{"compound": "Ag2CdGeS4", "space_group": "Pna21, #33", "system": "Fe atom occupying a Ge lattice site", "method": "the study of a defect (r²SCAN, against HSE06's band edges)", "defect formation energy (DFE) with EF at the center of the band gap, under defect-favoring growth conditions [eV]": 0.71}
{"compound": "MgIn2SnAs4", "space_group": "I-42m, #121", "system": "Co atom occupying a Sn lattice site", "method": "the study of a defect (r²SCAN+rVV10, against HSE06's band edges)", "defect formation energy (DFE) with EF at the center of the band gap, under defect-favoring growth conditions [eV]": 2.54}
{"compound": "Cu2MgSiSe3S", "space_group": "Cm, #8", "system": "Sb atom occupying a Se lattice site", "method": "the study of a defect (r²SCAN, against HSE06's band edges)", "defect formation energy (DFE) with EF at the center of the band gap, under defect-favoring growth conditions [eV]": 1.57}
{"compound": "vysotskite (palladium sulfide)", "system": "H interstitial", "method": "the study of a defect (r²SCAN, against HSE06's band edges)", "defect formation energy (DFE) with EF at the center of the band gap, under defect-favoring growth conditions [eV]": 0.43}